Calculated properties

low-density a-InGaZnO4 (ρ = 5.53 g/cm³), Ga atom (bonded to 5 O; 3.72 Å from the defect) at interstitial H (charge -1; as H on metal; nearest metals Zn at 1.6 Å, Zn at 1.7 Å, In at 2.3 Å, Ga at 3.3 Å and Zn at 3.5 Å) / LAK on r2SCAN geometries (remark: such values missed their lab check; a learned potential made the glass; usually not the lowest form at this charge) / ⁷¹Ga NMR quadrupolar coupling parameter C_Q -19.5 MHz